DFT results

A Co(La) center in hexagonal La2O3 [P-3m1] (charge +3, spin 5/2, about Cs symmetry, nucleus: La with 7 O at 2.34 to 2.72 Å, 3.99 Å from the atom with the most spin, mean of 2 alike) was studied in DFT-HSE06 (remark: hardly checked against measurements for such a metal; a lower, rearranged state exists; the isotropic part lacks core polarization), where its eigenvalue of the ¹³⁹La hyperfine interaction tensor with the smallest absolute value equals 2.33 MHz, its intermediate-magnitude principal value of the HFC tensor A(¹³⁹La) equals 2.57 MHz and its principal ¹³⁹La hyperfine coupling of largest magnitude equals 5.53 MHz.